| compound | symmetry | case | method | remark | result |
|---|---|---|---|---|---|
| N3-coordinated Ge that takes the place of an Al dangling-bond atom near the interface of Si₃N₄ deposited on polar-face Al₀.₂₅Ga₀.₇₅N | - | 0.7 Å into the Al0.25Ga0.75N from interface 1, the metal face, (0001), of Al0.25Ga0.75N against Si3N4 | HSE | one site in one model | net spin magnetic moment in charge state 0 0.00 μB; shortest bond length of the Ge atom, to N, charge state 0 2.028 angstrom; IAO-based partial atomic charge on Ge at total charge 0 0.59 e |
| a single Fe adatom at a close-packed step of Au(100) | - | - | transition-state theory on PBEsol with r2SCAN+rVV10's prefactor | the same calculation in r2SCAN+rVV10 missed its lab check on barriers | rate constant k(25 °C) per path for terrace hops 1.1e-06 s⁻¹; rate constant k(100 °C) per path for terrace hops 0.0062 s⁻¹; rate constant k(250 °C) per path for terrace hops 120 s⁻¹; rate constant k(400 °C) per path for terrace hops 27000 s⁻¹ |
| m-phase HfO₂(001) on an amorphous SiO₂ layer | - | Hf atom (bonded to 6 O at 2.04 to 2.17 Å; 2.1 Å from the defect's centre; 1.6 Å into the monoclinic HfO2 from the interface) at an O vacancy (charge +2; 0.7 Å into the monoclinic HfO2 from the interface) in a stack | r2SCAN ΔSCF on HSE06 geometries | atoms' shifts narrowly missed their lab check; one small model of the interface; the frozen core made Hf's shifts 21% too large in test molecules | Hf 4f core-electron binding energy (CEBE) minus its mean inside the monoclinic HfO₂ without the defect 1.06 eV |
| RuAl/Hf₀.₅Zr₀.₅O₂/RuAl capacitor (polar Pca2_1 (001) film, (110) electrodes, short-circuited) | - | 8 cation planes thick, ordered alloy, CsCl-type RuAl strained to fit the film, abrupt single-domain model, polarization counted from cubic fluorite, with 1/2 H added for each outermost cation at its top interface | PBEsol with a finer k-mesh on r2SCAN+rVV10 geometries | not checked against measurements | Eup − E_down per unit area 0.03 J/m2 |
| reaction N2H4* → 2 NH2* on Ru(0001) precovered with 3.1 Me-amd per nm² | - | 1.59 nm² cell, Me-amd: N,N'-dimethylacetamidinate | optB88-vdW//rev-vdW-DF2 | not checked against measurements | ΔE of reaction with adsorbates at infinite separation -2.10 eV |
| free monolayer of h-BN | - | one impact of a neutral 5 eV F atom, incident along the normal, aimed at a point 0.1 Å from the highest B atom, on a line that passes 0.10 Å from B at the top and 1.38 Å from N at the top, slab at 0 K, at the moment of the greatest force on the projectile | r2SCAN+rVV10 on r2SCAN geometries | not checked against measurements; one trajectory, not a mean | E_pot relative to the resting slab plus the isolated projectile 3.23 eV |
| zinc-blende GaAs | F-43m | Pt on Ga's site, in its lowest form at each charge | HSE | the spin is unsure | lowest of the three principal elastic dipole components, charge -1, Fermi level pinned to the VBM (positive = lattice dilation) -3.0 eV; intermediate principal value of the elastic dipole tensor (positive = expansive) for charge state -1, Fermi level at the VBM -2.4 eV; largest elastic dipole eigenvalue at charge -1, Fermi energy at the valence-band maximum (positive if the lattice expands) 4.6 eV |
| amorphous gallium-zinc oxide (1:5 Ga:Zn) | - | O atom (bonded to 1 Ga and 2 Zn at 1.82 to 2.05 Å), defect-free, quenched sample 5 | HSE06 on r2SCAN geometries | such values missed their lab check; a learned potential made the glass | ¹⁷O NMR quadrupolar coupling parameter C_Q 5.64 MHz |
| amorphous gallium-zinc oxide (2:1 Ga:Zn) | - | Ga atom (bonded to 4 O; 3.53 Å from the defect) at interstitial H (charge -1; as H on metal; nearest metals Ga at 1.5 Å, Ga at 2.5 Å, Ga at 2.8 Å, Ga at 3.0 Å and Ga at 3.1 Å) | HSE06 on r2SCAN geometries | such values missed their lab check; a learned potential made the glass; usually not the lowest form at this charge | ⁷¹Ga QCC (C_Q) -15.9 MHz |
| gallium nitride | - | Ca_Ga-S_N associate, charge +1, spin 1/2, about Cs symmetry, nucleus: N with 3 Ga at 1.95 to 2.02 Å and 1 Ca at 2.22 Å, with the most spin | r2SCAN on HSE06 geometries | - | CQ(¹⁴N) 2.57 MHz; integrated spin magnetization in the atom's Voronoi volume 0.638 electrons |
| reaction H2* → 2 H* on Si-terminated PtSi(011) (axes b < a < c) precovered with 15.8 Si per nm² | - | 1.58 nm² cell | harmonic transition-state theory on optB88-vdW//rev-vdW-DF2 | the same calculation in rev-vdW-DF2 missed its lab check on clean surfaces' barriers; the search may have missed a lower arrangement of the layer | log10 of the forward rate coefficient in s⁻¹ at 200 °C 2.6; log10 of the forward rate coefficient in s⁻¹ at 300 °C 3.7; log10 of the forward rate coefficient in s⁻¹ at 400 °C 4.5; log10 of the fraction of gas-phase collisions with the surface that lead to reaction at 300 °C -7.1 |
| In-Ga-Zn oxide (amorphous, 1:2:1 metal atomic ratio) | - | Ga atom (neighbours O at 1.83, 1.84 and 1.84 Å; H at 1.60 Å; nearest metal Zn at 2.93 Å; 1.6 Å from the defect) at an O vacancy holding two H (charge 0; as two H on metals; the missing O was bonded to 2 Ga and 1 Zn; nearest metals Zn at 1.7 Å, Ga at 1.9 Å, Ga at 2.1 Å, Ga at 3.1 Å and Zn at 3.3 Å) | r2SCAN ΔSCF | not checked against measurements; a learned potential made the glass | core-electron binding energy shift ΔCEBE of Ga 2p from the Ga mean in the defect-free film 0.25 eV |
| α-cristobalite SiO2(101) with 4.9 single silanols per nm² | - | O atom (in C7H9MgO3; bonded to C and O; one of 2 alike) of the adsorbed product of the step O-Mg(EtCp)* + O3 → O-Mg(EtCpO3)* (earlier: Mg(EtCp)2 binds at O-H and loses EtCp as EtCpH), coverage 0.61 per nm² | PBEsol ΔSCF on r2SCAN+rVV10 geometries | its lab check passed, but had no case like this; the product may have lower forms; less sure, as electrons probably drifted into a level that the hole pulls down | O 1s core-level binding energy (CLBE, from the surface's pre-adsorption vacuum level, aligned to one measured peak) 538.07 eV; ΔEB(O 1s) relative to the substrate line 0.13 eV |
| (000-1) surface of 4H-SiC with every top-layer C capped by a single H | - | recoil ejection of Si from the surface, kick along the outward normal to the Si atom, which has 4 Si-C bonds to the surface and lies 1.70 Å below the highest atom, 0.98 nm² cell at 0 K | r2SCAN molecular dynamics | not checked against measurements | critical recoil energy 17.3 eV; minimum recoil energy for ejection over the removal energy at frozen geometry 1.31 |
| InAs (F-43m) with Hf replacing 3.12% of the In atoms (5.6×10²⁰ cm⁻³) | - | periodic array of neutral dopants, at the undoped r2SCAN+rVV10 lattice, no spin-orbit coupling | TASK on r2SCAN geometries | not checked against measurements; one dopant per cell can't show mixed charge states; dopant states pin the Fermi level, so the carrier count is an estimate | ratio of free-electron concentration to dopant concentration 0.26 |
| amorphous indium-gallium oxide (1:1 In:Ga) | - | In atom (bonded to 6 O; 3.88 Å from the defect) at interstitial H (charge -1; as H on metal; nearest metals Ga at 1.5 Å, In at 2.0 Å, In at 2.8 Å, Ga at 3.1 Å and In at 3.5 Å) | HSE06 on r2SCAN geometries | such values missed their lab check, which had only other elements; a learned potential made the glass; usually not the lowest form at this charge | ¹¹⁵In nuclear quadrupole coupling constant (C_Q) 320 MHz |
| α-aluminum oxide | R-3c | point defect Cᵢ, charge -2, no free-carrier scattering, 1e20 defects/cm³, averaged over directions | PBEsol (partly with r2SCAN force constants) + T-matrix and Boltzmann transport | the same calculation in r2SCAN missed its lab check on dopants that give free carriers; the defect's scattering is probably a little low | phononic thermal conductivity kph at 200 K 40.0 W/m·K; phononic thermal conductivity kph at 400 K 19.5 W/m·K; phononic thermal conductivity kph at 600 K 13.5 W/m·K |
| phosphosilicate glass with one P to eight Si (modelled as Si32P4O74) | - | reaction P=O + H2 → P(H)-OH of one molecule with one P=O bond, at one 1.45 Å bond picked for a low transition state, with the attacked P bonded to 4 O, and the double bond's O to 1 P | PBE0-D3(BJ) on r2SCAN+rVV10 geometries | the glass is a bond-switching model | theoretical Eg (Γ point, unreacted cell without the molecule) 7.51 eV; theoretical Eg(Γ) of the cell in the reactant complex 7.56 eV; theoretical Γ-point electronic gap of the cell in the reaction's final state 7.58 eV |
| In-Ga-Zn oxide (amorphous, 2:1:2 metal atomic ratio) | - | O atom (bonded to 1 Ga and 3 Zn; 3.14 Å from the defect) at an O vacancy holding one H (charge +1; as H on metal; the missing O was bonded to 1 Ga and 3 Zn; nearest metals Zn at 2.0 Å, Zn at 2.2 Å, Ga at 2.3 Å, Zn at 2.7 Å and Zn at 3.3 Å) | LAK on r2SCAN geometries | such values missed their lab check; a learned potential made the glass; the sign means little, as η is near 1 | ¹⁷O NMR quadrupolar coupling parameter C_Q -2.82 MHz |
| C_O + F near the interface of amorphous SiO₂ on amorphous InGaZnO₄ | - | 1.7 Å into the amorphous InGaZnO4 from interface 1 | HSE | one site in one model; one charge is only metastable; the glass itself may hold the carrier; the passivant doesn't stay bonded at the defect; includes a wider rearrangement of the stack; this method missed its lab check | trap energy ET − EV for the +1/0 transition, with respect to the a-InGaZnO₄ valence band 2.67 eV; trap energy ET − EV for the 0/-1 transition, with respect to the a-InGaZnO₄ valence band 2.66 eV |
| beta-silicon nitride | - | Mg_Si-Si_N associate, on the N site with 3 Si neighbours at a mean 1.73 Å, net spin 1 μB at charge 0 and 0 μB at charge -1, in a metastable form at charge -1 | HSE | such energies were too low in their lab check | vertical transition energy for radiative electron capture, initial charge state 0 1.04 eV; vertical optical transition energy for electron ionization at q = -1 2.77 eV; vertical photoluminescence energy for hole capture at charge -1 3.00 eV; vertical optical transition energy for hole ionization at q = 0 4.73 eV |
| the gas-phase ligand exchange NiCl2 + Zn(C2H5)2 → Ni(C2H5)Cl + Zn(C2H5)Cl | - | - | CCSD(T)//ωB97X-D3(BJ) | not checked against measurements; a large T1 diagnostic | 298 K reaction enthalpy -71.3 kJ mol⁻¹ |
| fluorinated β-Ga₂O₃ (010) surface with an F coverage of 11.6 nm⁻² | - | ligand transfer F* + TiCl4 → Cl* + TiFCl3, which hands Cl to a top Ga atom (originally bonded to 3 F and 2 O; already with 2 Cl in place of as many F), 1.37 nm² cell | ωB97M-V//r2SCAN+rVV10 | not checked against measurements; the ligand ends on another atom; the surface is metastable, as it has a lower form | ΔE_rxn (separated reactants → separated products) -0.62 eV |
| thermal ALD of Pt on Pt(111) from Pt(CH3)2(CO)2, then O3, then H2 | - | doses: 10 Pa for 2 s then 100 Pa for 10 s then 100 Pa for 10 s, with 5 s purges | a mean-field microkinetic model on optB88-vdW//rev-vdW-DF2 (worse than guessing on published processes) | this model missed its lab check; the model has no sink for the precursor's carbon, so any that stays limits growth; saturation is unsure, as dense layers rebuild the surface; self-limited growth | net GPC (Pt, 100 °C) 9.8 atoms/nm²; net GPC (Pt, 200 °C) 8.4 atoms/nm²; net GPC (Pt, 300 °C) 6.0 atoms/nm²; net GPC (Pt, 400 °C) 5.1 atoms/nm² |
| wurtzite-phase AlN (0001) layer between two grounded Ti-terminated TiN (111) contacts | - | 8 cation planes thick, rock-salt TiN strained to fit the film, abrupt single-domain model, with 1 N added for each outermost cation at its top interface, polarized toward the top interface | r2SCAN+rVV10 | not checked against measurements; sensitive to spin in the reference capacitor | shift in the top-electrode electron injection barrier, referenced to the stoichiometric interface 0.60 eV |
| the reaction H2O* → OH* + H* on Al/Cu-terminated η2-CuAl(001) (axes b < c < a) | - | - | RPBE//rev-vdW-DF2 | - | activation energy from the adsorbed reactant 0.52 eV; ETS − E(gas-phase reactant) 0.10 eV |
| amorphous indium-zinc oxide (2:1 In:Zn) | - | O atom (bonded to 3 In and 1 Zn at 2.10 to 2.19 Å), defect-free, quenched sample 3 | r²SCAN | such values missed their lab check; a learned potential made the glass | ¹⁷O NMR quadrupolar coupling parameter C_Q 3.39 MHz; quadrupolar asymmetry 0.42 |
| O_i point defect near the interface of a-HfO₂ on a-Al₂O₃ | - | 0.9 Å into the amorphous Al2O3 from interface 2, bonded to 2 O at charge +2, bonded to 2 Al + 2 Hf at charge -2 | HISS | one site in one model; a metastable level in HSE06; its depth differs with its charge; the same calculation in HSE06 missed its lab check | trap energy ET − EV for the +2/+1 transition, with respect to the a-HfO₂ valence band 1.63 eV |
| gaseous AlH(SH) | - | name: hydrido(sulfanyl)aluminium | binary-encounter-Bethe (BEB) theory on G0W0 levels//ωB97X-D3(BJ) | not checked against measurements | total ionization cross section at an incident electron energy of 10 eV 0.320 Å²; total ionization cross section at an incident electron energy of 12 eV 1.06 Å²; total ionization cross section at an incident electron energy of 15 eV 2.53 Å²; total ionization cross section at an incident electron energy of 20 eV 4.78 Å²; total ionization cross section at an incident electron energy of 30 eV 7.24 Å²; total ionization cross section at an incident electron energy of 50 eV 8.49 Å² |
| In-Ga-Zn oxide (amorphous, 4:1:1 metal atomic ratio) | - | O atom (bonded to 2 In, 1 Ga and 1 Zn; 2.73 Å from the defect) at interstitial H (charge +1; as a hydroxyl; nearest metals Zn at 2.3 Å, Ga at 2.5 Å, In at 2.6 Å, In at 3.4 Å and In at 3.4 Å) | r²SCAN | not checked against measurements; a learned potential made the glass; includes a lasting rearrangement of the glass; without the cell's charged background, about 0.2 eV higher per unit of positive charge; with the core hole its sign may differ | initial-state ΔBE(O 1s) vs. the O mean in the defect-free film 0.05 eV; initial-state oxygen 1s core-electron binding energy minus that of the same atom without the defect -0.10 eV |
| lithium- and aluminum-codoped wurtzite ZnO, with 4.17% and 4.17% of cation sites occupied, respectively | - | stress-free, one quasi-random Zn44Li2Al2O48 cell, uniform polarization reversal through the layered hexagonal structure | r2SCAN+rVV10 | this method missed its lab check; real films switch at far lower fields | forward intrinsic coercive field (maximum-slope estimate from the switching path) 17.6 MV/cm; intrinsic coercive field for backward switching, from the steepest slope of the energy path 17.4 MV/cm |
| CH₂CCHCHCHCCH adsorbed on the Rh(100) surface | - | - | rev-vdW-DF2 | this method missed its lab check on binding energies | harmonic free energy of adsorption at 10 Pa and 200 °C -4.94 eV; harmonic free energy of adsorption at 10 Pa and 300 °C -4.58 eV; harmonic free energy of adsorption at 10 Pa and 400 °C -4.22 eV |